Calculated properties

crystal & space group & system & method & remark & result \\
\hline
IrMoNbZr & F-43m & - & PET-OMat-S (machine-learned potential) & - & bulk elastic modulus 204 GPa \\
ordered Mg0.25Cd0.25Zn0.5Se & Cm & (010)-oriented surface, 8.2 Å thick film & LDA & - & E_vac − E_VBM 5.91 eV \\
AuIrTi4 & P4/mmm & (110)-oriented surface, 8.6 Å thick film & HSEsol & - & density of electronic states g(E) within roughly 0.2 eV on either side of the Fermi level 0.605 states/eV per atom \\
InAuMgCa & - & film with its surfaces parallel to the (110) planes, thickness: approx. 12 Å, indexing: ordered cell, substitution: Al for outermost In & GGA-PBEsol & - & average nearest-neighbour interatomic distance 2.751 angstrom; thickness between the outermost atoms 10.87 angstrom; nearest-neighbor distance between a substituted site and the rest of the film 2.522 angstrom \\
Ga2Pt2ScCa & P-3m1 & - & HSE & - & calculated VBM–CBM gap 0.00 eV \\
Co2HfCSi & Cmcm & - & r²SCAN+rVV10 & - & density of electronic states g(E) within roughly 0.4 eV on either side of the Fermi level 0.689 states/eV per atom \\
CdNa2STe & P3m1 & (11-20)-oriented surface, 11.4 Å thick film & PET-OMat-S (machine-learned potential) & - & surface energy 0.31 J m-2 \\
Ga3Al2N2Sb3 & Cm & (010) surface, 7.7 Å film & vdW-DF3-opt2 & - & calculated smallest valence-to-conduction band gap at the same k-point 1.028 eV \\
Pd8Si2S & P-1 & - & vdW-DF2 & - & density of electronic states g(E) within roughly 0.4 eV on either side of the Fermi level 0.419 states/eV per atom \\
Pt2ZrS6 & C2/m & isolated sheet, 1L & rVV10 & - & calculated VBM–CBM gap 1.21 eV \\
PtCo2Mo & - & film with its surfaces parallel to the (100) planes, thickness ≈ 7 Å, Ni substituted for the outermost Co & GGA-PBEsol & - & total magnetic moment per atom 0.19 μ_B/atom \\
Ag3Au12Mn & P4/mmm & - & vdW-DF2 & - & spin polarisation in the vicinity of the Fermi level -16.78 %; maximum site-projected spin moment 4.178 Bohr magnetons \\
ordered Ga0.75Al0.25P0.5Sb0.5 & P3m1 & - & GGA-PBEsol & - & volume per atom 24.3 Å3/atom \\
RhYPO & P4/nmm & (101)-oriented surface, 10.5 Å thick film & WC & - & density of electronic states g(E) within roughly 0.2 eV on either side of the Fermi level 0.151 states/eV per atom \\
Ga2InTe2Se & Cm & isolated sheet, 1L & HSE06+D3 & - & E_vac − E_VBM 5.50 eV \\
PdMoTi2 & Fm-3m & point defect Mo_Pd⁰, 32-atom host supercell, chemical potentials taken from the elemental phases & r²SCAN & - & E_f 1.42 eV \\
HfMoSi & P-62m & (10-10) surface, 18.2 Å film & r²SCAN+SOC & - & density of electronic states g(E) within roughly 0.2 eV on either side of the Fermi level 0.806 states/eV per atom \\
InCuPtMg & F-43m & - & WC & - & density of electronic states g(E) within roughly 0.4 eV on either side of the Fermi level 0.315 states/eV per atom \\
Cu4Ni3Co & P-4m2 & point defect Pt_Co, 1 out of 4 & r²SCAN & - & density of electronic states g(E) within roughly 0.4 eV on either side of the Fermi level 0.829 states/eV per atom; spin polarisation in the vicinity of the Fermi level -56.27 %; net spin magnetic moment per cell 11.41 Bohr magnetons; maximum site-projected spin moment 2.002 Bohr magnetons \\
V2Zr4C3N3 & P3m1 & point defect Ni_V (next to 3 C and 3 N), 1 out of 6 & r²SCAN & doubtful: the cells may be in different spin or electronic states, so their differences needn't come from the stated change & spin polarisation in the vicinity of the Fermi level 1.61 %; net spin magnetic moment per cell 0.286 Bohr magnetons; maximum site-projected spin moment 0.561 Bohr magnetons \\
ordered Sc0.25In0.5Al0.25N & R-3m & - & r²SCAN & - & length of lattice vector a 3.174 angstrom; unit-cell edge length c 31.04 angstrom \\
MgLa2MoO6 & C2/m & Sb substituting for Mg, 1 in 4 & HSE & - & density of electronic states g(E) within roughly 0.4 eV on either side of the Fermi level 0.011 states/eV per atom; net spin magnetic moment per cell 9 Bohr magnetons; maximum site-projected spin moment 1.771 Bohr magnetons \\
Bi2La3Te & Immm & - & optPBE-vdW & - & density of electronic states g(E) within roughly 0.2 eV on either side of the Fermi level 0.422 states/eV per atom \\
ordered InTe0.375Se0.5S0.125 & P3m1 & point defect Br_Se (site 3 of 4), 1 out of 12 & HSE06+D3(BJ) & doubtful & net spin magnetic moment per cell 0.500 Bohr magnetons; maximum site-projected spin moment 0.026 Bohr magnetons \\